NbMnBa2O6 (C2/c, no. 15) by r2SCAN+U -> mean combined spin moment of each Mn atom and the polarization it induces 4 Bohr magnetons
high-temperature BaSiO3 by r2SCAN meta-GGA -> ratio of bulk modulus to shear modulus 1.94, longitudinal sound velocity v_L 4.83 km s⁻¹, transverse sound velocity 2.67 km s⁻¹, average sound speed v_avg 2.97 km s⁻¹, Debye temp. 351 K, lower limit of lattice thermal conductivity 0.89 W/(m·K)
ZnMg30CaO32 (P4/mmm, no. 123) by r2SCAN meta-GGA -> energy above the convex hull 19 meV per atom, E_coh per atom 5.20 eV atom⁻¹, mass per unit volume 3.69 g/cm³
Sb3AsSe6 (P2_1/m, no. 11) by HSE06 hybrid DFT -> calculated electronic band gap 0.39 eV
C10H15Br2Cl3O (P21) by r2SCAN+rVV10 shifted to the HSE06 gap -> static refractive index n(0) 1.70, electronic dielectric constant 2.88, RI at 589 nm 1.72, Δn (long-wavelength limit) 0.114, birefringence at 589 nm 0.128, Abbe number 41
RhZr2As (Amm2, no. 38) by r2SCAN meta-GGA -> V/N 18.6 Å3/atom
Mo3InLiO8 (P3m1, no. 156) by r2SCAN+U -> bulk modulus 191 GPa
PbAu2Ca3 (P4/mmm, no. 123) by r2SCAN meta-GGA -> shortest Ca–Au distance 3.12 Å, shortest Ca–Pb distance 3.38 Å